According to r2SCAN meta-GGA, Se-doped Ge (Fd-3m, 3.4×10²⁰ cm⁻³, 0.781 at.% substitutional Se) (periodic array of neutral dopants, at the undoped r2SCAN lattice) (remark: not checked against measurements) has a calculated change in the band gap from the dopants' lattice strain alone of -0.016 eV.